Formula, Symmetry, Functional, Remark, Result, measured
zinc-blende BeS, F-43m, PBE0, -, computed bandgap 4.80 eV, band gap = 5.5 eV
CuCdVO4, Cmcm, DFT (PBEsol), -, E_f -1.62 eV per atom, -
In5AlGa2N8, Cm, DFT-LDA, doubtful: it includes the strain energy of another functional's geometry, "energy of mixing ΔE_mix (reference states: In5Al3N8 and In5Ga3N8, both in space group Cm) 1.584 meV per atom", -
Y4GaN5, Immm, OFR2, -, effective mass of electrons 0.28 m₀, -